r2SCAN on HSE06 geometries gives substitutional Sc on the Si site (Sc_Si) in β-carborundum (3C polytype, charge 0, spin 1/2, about C3v symmetry, nucleus: Sc with 4 C at 2.10 to 2.17 Å, part of the defect, 2.17 Å from the atom with the most spin) (remark: not checked against measurements) a CQ(⁴⁵Sc) of -15.6 MHz.
PBEsol on HSE06 geometries gives the Ta–Sc complex (Ta_Hf–Sc_Hf) in ordered Hf0.5Zr0.5O2 (Pc, monoclinic) (polar orthorhombic phase, Hf and Zr in alternate (001) planes, charge -1, spin 1/2, about C1 symmetry, nucleus: Sc with 7 O at 2.07 to 2.39 Å, part of the defect, 3.52 Å from the atom with the most spin) (remark: not checked against measurements) a CQ(⁴⁵Sc) of -12.7 MHz.
r2SCAN on HSE06 geometries predicts that the Zn–Sc complex (Zn_Ga–Sc_Ga) in wurtzite gallium mononitride (P63mc, hexagonal) (charge 0, spin 1/2, about Cs symmetry, nucleus: Sc with 4 N at 2.06 Å, part of the defect, 5.05 Å from the atom with the most spin) (remark: not checked against measurements) has a CQ(⁴⁵Sc) of -5.06 MHz.
PBEsol on HSE06 geometries predicts that the H–Sc complex (H_i–Sc_Mg) in cubic magnesium monoxide (MgO) (Fm-3m, cubic) (charge +1, spin 1/2, about C3v symmetry, nucleus: Sc with 1 H at 1.93 Å and 6 O at 2.11 to 2.13 Å, part of the defect, 1.93 Å from the atom with the most spin) (remark: not checked against measurements; this charge is never the stable one) has a CQ(⁴⁵Sc) of 5.24 MHz.